Simulation summary

Compound  Space group  Case  Functional  Remark  Result
6-atom Fe cluster on the bare RuO2(110) surface  -  lowest flat-lying form  DFT (PBEsol)  the slab's magnetism may be an artefact  shortest Fe-Fe bond length in the cluster 2.30 Å; shortest distance to a surface O atom 1.85 Å; Bader charge transfer from the cluster to the support (positive when the cluster loses electrons) 3.63 e; Hirshfeld net spin population N↑ − N↓ of the cluster 17.3 Bohr magnetons; cluster–support adhesion energy, E_adh (gas-phase cluster fixed in the adsorbed geometry as reference, positive for binding) 15.15 eV
Ir  Fm-3m  Si-O pair (Si on Ir's site and O off-centre on a vacant Ir site), 108-site supercell, 2.97 Å apart, on lattice sites 2.72 Å apart, sharing 1 host neighbour, O beside 3 Ir  PBEsol on rescaled r2SCAN geometries  the same calculation in r2SCAN missed its lab check on indium's pairs in Cu and Ag; may include binding to the vacancy beside O; the interaction reaches far, so further shells and periodic images may matter  binding energy E_b (positive values indicate an attractive interaction) 0.259 eV
a-In–Ga–Zn–O with cation ratio In:Ga:Zn = 1:2:1  -  Zn atom (bonded to 4 O at 1.92 to 2.03 Å), defect-free, quenched sample 8  DFT (r2SCAN)  such values missed their lab check; a learned potential made the glass; the sign means little, as η is near 1  ⁶⁷Zn quadrupole coupling constant (C_Q) -17.2 MHz; asymmetry parameter η of the electric field gradient tensor 0.94
amorphous InZnO_x (In/Zn = 1/5)  -  O atom (neighbours Zn at 1.95 Å (which has 4 O), Zn at 2.01 Å (4 O), Zn at 2.01 Å (4 O), In at 2.19 Å (5 O)), defect-free, quenched sample 2, 1 eV broadening, energy scale calibrated to ZnO's measured peak  r2SCAN with a full core hole  such values missed their lab check; a learned potential made the glass  X-ray absorption onset E_onset at the O K edge (0.25 Mb criterion) 531.85 eV; intensity-weighted mean energy of the O K-edge absorption (528–548 eV) 538.67 eV; energy position of peak 1 of 4 in the O K-edge X-ray absorption near-edge structure 534.2 eV; O K-edge photoabsorption peak location (no. 2 of 4) 536.3 eV; O K-edge photoabsorption peak location (no. 3 of 4) 541.0 eV; photon energy of the 4th of 4 absorption maxima at the oxygen K edge 545.6 eV
monoclinic Ga2O3  -  molybdenum replacing gallium, tetrahedral Ga site, charge +1, 2 unpaired electrons, no free-carrier scattering, 1e20 defects/cm³  r2SCAN + T-matrix and Boltzmann transport  this method missed its lab check on dopants that give free carriers; the defect's scattering is probably a little low; leaves out scattering by the defect's spin or reorientation; the longest shear waves are probably too slow  average phonon-defect scattering rate at 1 THz due to force-constant changes only 2.1 ns⁻¹
(001)-oriented polar orthorhombic Hf0.5Zr0.5O2 (space group Pca2_1) between short-circuited nitrogen-terminated TiN(111) electrodes  -  8 cation planes thick, ordered alloy, rock-salt TiN strained to fit the film, abrupt single-domain model, polarization counted from cubic fluorite, with 1 O removed for each outermost cation at its top interface, polarized toward the top interface  r2SCAN+rVV10  not checked against measurements; an electrode reconstructed  out-of-plane electric field E_z inside the film (negative if antiparallel to P) -5.0 MV/cm
MoO2Cl2* → MoO2Cl* + Cl* on I-precovered, Si-terminated Mo3Si(110) (5.9 I/nm²)  -  1.35 nm² cell  harmonic transition-state theory on r2SCAN+rVV10//rev-vdW-DF2  the same calculation in rev-vdW-DF2 missed its lab check on clean surfaces' barriers; the barrier may be far too high, as the path may not begin at the reactant's lowest pose; the layer rearranges into a higher form than its reference, and a lower one may exist; may be too fast, as any rise to the separated fragments isn't counted  log10(k_1/s⁻¹), forward step, T = 200 °C 1.1; log10(k_1/s⁻¹), forward step, T = 300 °C 3.0; log10(k_1/s⁻¹), forward step, T = 400 °C 4.4; decadic logarithm of the reactive sticking coefficient at 300 °C in the absence of blocking by the layer -9.2
TiO2 (anatase, (101) surface, no adsorbates)  -  ordered monolayer of the thiol C6H6S (R-SH → RS* + H*, R = phenyl, H* on a surface anion), 5.17 molecules per nm², 2 per cell  rev-vdW-DF2  this kind of calculation missed its lab check; such tilts were far too large; not every molecule is bonded to the surface; protons moved, so the layer isn't quite the equation's product  mean chain tilt from the substrate normal 27.5 degrees
8-formula-unit perovskite BaTiO3 cell containing 1 Sc in place of Ti and 1 H on interstitial sites  -  lowest arrangement found, stress-free, space group P1, pseudocubic axes a ≤ b ≤ c, single domain at 0 K and fixed strain  DFT (PBEsol)  the same calculation in r2SCAN+rVV10 missed its lab check; functionals disagree over twofold along one direction; the cell is polar, so this may be a frozen ferroelectric's response  smallest principal static dielectric constant ε_s,min 31.5; median eigenvalue of the static permittivity tensor ε_s 46.3; maximum static dielectric eigenvalue ε_max 78.4
uncovered (100) face of Si0.5Ge0.5, reconstructed into asymmetric dimers with primitive (2×2) periodicity  -  O atom (bonded to 2 Si of the surface) of adsorbed atomic O, coverage 0.82 per nm²  PBEsol ΔSCF on r2SCAN+rVV10 geometries  not checked against measurements; one random arrangement of the alloy; a bond of the surface opens  E_B(O 1s) − E_B(O 1s of O bonded to 2 H in gas-phase H2O) -3.81 eV
wurtzite AlN(0001) capacitor with Ru(0001) electrodes under short-circuit boundary conditions  -  8 cation planes thick, hcp Ru strained to fit the film, abrupt single-domain model, with 1/3 N added for each outermost cation at its top interface, polarized away from the top interface  r2SCAN+rVV10  not checked against measurements  out-of-plane zero-field polarization of the structure at the film center, relative to the layered hexagonal phase 136.9 μC/cm²; electric displacement at the centre of the film 138.6 μC/cm²; out-of-plane strain ε_33 at the film's midplane (reference: bulk at the same in-plane lattice) 0.1 %; average out-of-plane polar off-centering of cations relative to anions in the bulk 0.59 Å
Ag_i in amorphous Si3N4  -  charge +2, Fermi level at mid-gap, mean over cells' lowest sites  r2SCAN+rVV10 on r2SCAN geometries  not checked against measurements; a learned potential made the glass; charge or spin leaves the guest in some cells; the guest binds to a flaw of the glass in some cells  solution energy referenced to bulk Ag 3.52 eV; E_sol (ref. free Ag atom) 0.34 eV
clean m-ZrO2(-111)  -  surface Zr atom (bonded to 6 O, and to Cl of the adsorbate; 1.4 Å below the adsorbate-free surface's top heavy atom) beside intact adsorbed Cl2, coverage 0.75 per nm²  PBEsol ΔSCF on r2SCAN+rVV10 geometries  its lab check passed, but had no case like this; at best metastable, as a reacted form is lower; less sure for a transition metal in a compound  binding energy offset of the zirconium 3d5/2 photoemission peak from the substrate's own peak -0.01 eV
Zn_i in amorphous La2O3  -  charge +2, mean over cells  PBEsol on r2SCAN geometries  not checked against measurements; a learned potential made the glass  diffusion barrier for 10 Å of travel starting at the global-minimum site 1.96 eV
ZnInGaO4  R3m  silver replacing gallium, ordered model, neutral, averaged over directions  PBEsol (partly with r2SCAN force constants) + T-matrix and Boltzmann transport  the same calculation in r2SCAN missed its lab check; the real, disordered material conducts heat much less well  critical defect concentration for a 10% drop in κ_L at 300 K 3.6e+19 per cm³
a-In–Ga–Zn–O with cation ratio In:Ga:Zn = 10:1:1  -  O atom (bonded to 4 In; 3.43 Å from the defect) at interstitial H (charge +1; as a hydroxyl; nearest metals Zn at 2.5 Å, In at 2.8 Å, In at 2.9 Å, In at 2.9 Å and In at 3.0 Å)  HSE06 on r2SCAN geometries  such values missed their lab check; a learned potential made the glass  ¹⁷O C_Q -3.28 MHz